ScGa3O6 (Cm), +2.4% (001) biaxial strain, out-of-plane dimension fixed; GFN1-xTB (tight binding); strain energy per atom 10.34 meV per atom; mean in-plane normal stress in the tension-positive convention 6.350 GPa